Pb2CSn (P3m1) by PBEsol (remark: doubtful: it includes the strain energy of another functional's geometry) -> formation energy from the elements 0.78 eV per atom
vacancy-ordered double perovskite Rb2SnCl6 (Fm-3m) by PET-OMat-S (machine-learned potential) -> formation energy from the elements -1.68 eV per atom; vs experiment: formation enthalpy -1529 kJ/mol (single crystal, 298 K)
Pt1 Te2, atomically thin sheet, two layers, parallel, Te over a deeper Te by LDA -> WF 4.60 eV
ordered Sn0.5Ge0.5Se0.5Te0.5 (P4mm) by PBEsol -> unit cell dimension a 4.187 Å, lattice constant c 6.151 Å, mass density 6.128 g/cm^3, ⟨d_NN⟩ 2.771 Å, average Se nearest-neighbor distance 2.567 Å
ordered Ta0.5Nb0.5SSe (P3m1), 4 + 4 superlattice by PBE+D3(BJ) -> mean atomic volume 19.5 A^3/atom
Ca1 N1 Sr1 (P2/c), 2 + 2 superlattice by r2SCAN+D3(BJ) (remark: doubtful: it includes the strain energy of another functional's geometry) -> formation energy from the elements -0.84 eV per atom
C1 N2 Nb1 Ta1 Ti1 (P1), 2 + 2 superlattice by r2SCAN -> average distance between Nb and its 3 nearest neighbours 2.116 Å
C2 Sn1 Ta1 (P3m1), 2 + 2 superlattice by PBEsol+SOC -> mean density of states in a window of roughly ±0.4 eV centred on E_F 0.252 states/eV per atom